Simulation summary

Q: What does DFT-HSE06 give for Na₂Cu(SeO₄)₂ [P-1]?
A: The calculated least direct gap is 4.68 eV.

Q: What does r2SCAN+rVV10 give for the barium indium phosphide Ba₃In₂P₄ [Pnnm]?
A: The nearest neighbours (In–P) is 2.59 Å and the nearest neighbours (Ba–P) is 3.18 Å.

Q: What does DFT-r2SCAN give for Co₃Pd intermetallic [I4/mmm]?
A: The volume is 12.0 Å³/atom.

Task: estimate the DFT-r2SCAN result for LiSr₂Al(CN₂)₄ [C2/c] (remark: elastically unstable).
Answer: density 2.70 g/cm³

Task: estimate the r2SCAN+rVV10 result for the rubidium lithium lead bromide RbLiPbBr₄ [P2₁/m].
Answer: electron mass (along b) 0.65 m_e, electron mass (at 8° from c) 2.7 m_e and electron mass (at 8° from the normal to the bc plane) 12 m_e

Q: What does DFT-r2SCAN give for IrPt₂Sn₄ intermetallic [R-3m]?
A: The width of hyperbolic range is 0.00 eV and the mean interband ε2 from 800 to 2500 nm is 25.

Q: What does DFT-r2SCAN give for the lanthanum palladium platinum silicide LaPd₂PtSi [P4mm]?
A: The mean Bader basin volume (La) is 20.2 Å³, the mean Bader basin volume (Pd) is 19.6 Å³, the mean Bader basin volume (Pt) is 23.4 Å³ and the mean Bader basin volume (Si) is 11.6 Å³.

Q: What does DFT-r2SCAN give for SrPt₂Ga intermetallic [R-3m]?
A: The elastic constant (C11) is 200 GPa, the elastic constant (C12) is 76.5 GPa, the elastic constant (C13) is 79.6 GPa, the elastic constant (C33) is 215 GPa, the elastic constant (C44) is 40.6 GPa and the elastic constant (C14) is -0.2 GPa.

Q: What does DFT-r2SCAN give for manganese(II) hexacyanoferrate(II) [P-31m]?
A: The electrons per atom (filled shells, N 2p) is 3.9 and the band centre from the valence band top (filled shells, N 2p) is -4.39 eV.

Q: What does DFT-r2SCAN give for Zr₂PtAu₃ intermetallic [P4mm]?
A: The mean Bader charge (Zr) is 1.86 e, the mean Bader charge (Pt) is -1.10 e and the mean Bader charge (Au) is -0.87 e.

Measurements on SrRuO3 (orthorhombic, Pnma) find a density of 6.484 g/cm³.
Q: What does DFT-r2SCAN give for SRO [Cm] (remark: elastically unstable)?
A: The density is 6.16 g/cm³.

Task: estimate the r2SCAN+rVV10 result for the lanthanum silver antimonide La₄Ag₃Sb₈ [I-42m].
Answer: states at Fermi level with spin-orbit coupling 0.35 per eV per atom

Q: What does DFT-r2SCAN give for La₂Pt₂Ga intermetallic [Cmmm]?
A: The shear modulus is 26.3 GPa, the Young's modulus is 71.2 GPa, the Poisson ratio is 0.35, the density is 10.1 g/cm³, the hydrostatic bulk modulus is 79.6 GPa and the universal anisotropy index is 0.95.

Q: What does DFT-r2SCAN give for Zr₃Ni₂Ga₆ intermetallic [Pmmn]?
A: The electrons per atom (filled shells, Ga 4p) is 2.2 and the band centre from the Fermi level (filled shells, Ga 4p) is -3.50 eV.

Task: estimate the r2SCAN+rVV10 result for K4Ho3BiTe8 [R-3m].
Answer: hole mass (in the ab plane) 0.50 m_e and hole mass (along c) 3.0 m_e

Q: What does r2SCAN+rVV10 give for C₂₃H₂₄Cl₂CoN₅O₂P [P1]?
A: The hole mass (along b) is 29 m_e.